Calculated properties

* LaYV2O8 (space group I-4m2): revTPSS (remark: doubtful: it includes the strain energy of another functional's geometry) energy of mixing from LaVO4 and YVO4 in the I41/amd structure 15.20 meV/atom